First-principles data

1. ferroelectric LiTaO₃ (space group R3c), Sn_Ta: DFT (r2SCAN) (remark: this charge state isn't settled) Bader charge of the Sn atom in charge state +3 2.58 e
2. SiCl adsorbed on Ru/Si-terminated CsCl-type RuSi(110) precovered with 14.4 Si per nm², 0.97 nm² cell: rev-vdW-DF2 (remark: the surface itself rearranges; an adsorbed state may be short-lived) adsorbate net charge from Bader charge analysis 0.00 e, ΔΦ_ads 0.27 eV, highest harmonic wavenumber of the adsorbate 534 cm^-1
3. cubic GaAs, O_As-Ga_As pair, q = 0, S = 1/2, approximately C1 symmetry: hybrid DFT (HSE06) N↑ − N↓ summed over all As atoms 0.36 electrons, N↑ − N↓ summed over all Ga atoms 0.64 electrons, N↑ − N↓ summed over all O atoms 0.00 electrons
4. ordered Hf₀.₅Zr₀.₅O₂ (space group Pc), Ta_Hf-Mg_Hf pair, polar orthorhombic phase, Hf and Zr in alternate (001) planes, charge -1, atom: Ta with 7 O at 1.87 to 2.25 Å, part of the defect: PBEsol ΔSCF on r2SCAN geometries (remark: such values missed their lab check, which had only other elements; the frozen core may make Ta's shifts 10 to 20% too large) Ta 4f binding energy minus that of tantalum substituting for hafnium in charge state +1 -0.39 eV
5. a-GaZnO (Ga:Zn = 1:1), O atom (bonded to 3 Ga; 3.72 Å from the defect) at an O vacancy holding one H (charge +1; as H on metal; the missing O was bonded to 2 Ga and 1 Zn; nearest metals Zn at 1.9 Å, Ga at 2.0 Å, Ga at 3.1 Å, Zn at 3.3 Å and Zn at 3.5 Å): HSE06 on r2SCAN geometries (remark: such values missed their lab check; a learned potential made the glass) ¹⁷O quadrupolar coupling constant C_Q 4.78 MHz
6. the reaction Rh(CH2CHCHCH2)Cp(g) + 15/2 H2(g) → Rh(s) + CH2CHCHCH2(g) + 5 CH4(g): r2SCAN+rVV10//rev-vdW-DF2 (remark: this method missed its lab check, putting depositions too far uphill) reaction energy from total electronic energies -6.77 eV, ΔG at 200 °C with each gas at 1 bar -4.65 eV, ΔG at 300 °C with each gas at 1 bar -4.44 eV, ΔG at 400 °C with each gas at 1 bar -4.21 eV
7. gaseous SiH3(iBu), name: isobutylsilane: G0W0@ωB97X-D3(BJ)//ωB97X-D3(BJ) (remark: not checked against measurements) binding energy of occupied level 12, counted from the highest, with levels of like energy grouped 22.3 eV, binding energy of occupied level 13, counted from the highest, with levels of like energy grouped 25.5 eV
8. diamond cubic Si (space group Fd3̄m), Siᵢ-As_Si pair, spin magnetic moments of 1 and 0 μB in charge states 0 and -1, respectively: HISS (remark: it has rearranged away from the named sites; this method missed its lab check) (-1/0) charge transition level above the VBM 1.03 eV, (-1/0) charge transition level below the CBM 0.39 eV
9. SiH₂I adsorbed on Co/Si-terminated CoSi(100) precovered with 0.6 iPr-dad per nm², 1.56 nm² cell, iPr-dad: 1,4-diisopropyl-1,4-diazabutadiene: rev-vdW-DF2 (remark: this method missed its lab check on clean surfaces; the clean surface's cell may differ in width) adsorption energy penalty vs. the clean surface (positive = weaker binding) -0.14 eV
10. transition state of the gas-phase abstraction Ru(CH2CHCH2)2(cod) + H → Ru(cyclo[CH2CH2CHCHCH2CHCHCH])(CH2CHCH2)2 + H2, doublet path; cod: 1,5-cyclooctadiene: ωB97X-D3(BJ) magnitude of ν_imag 1330 cm^-1, Hirshfeld charge of the first reactant fragment 0.05 e, Nα − Nβ on the first reactant fragment 0.52
11. an O vacancy near the interface of amorphous ZrO2 on amorphous Al2O3, 3.2 Å into the amorphous ZrO2 from interface 1, at a site bonded to 3 Zr, Fermi level at the VBM of amorphous ZrO2, against O2 molecules: hybrid DFT (HSE06) (remark: one site in one model; a lower structure may be missing; not checked against measurements) ΔEf, charge state +2 -3.08 eV
12. a-InGaO (In:Ga = 3:1), O atom (bonded to 4 In; 3.90 Å from the defect) at an O vacancy holding two H (charge +2; as one H on metal and a hydroxyl; the missing O was bonded to 3 In and 1 Ga; nearest metals In at 2.1 Å, Ga at 2.2 Å, In at 2.2 Å, In at 2.5 Å and In at 3.4 Å): LAK on r2SCAN geometries (remark: such values missed their lab check; a learned potential made the glass) ¹⁷O quadrupolar coupling constant C_Q -1.28 MHz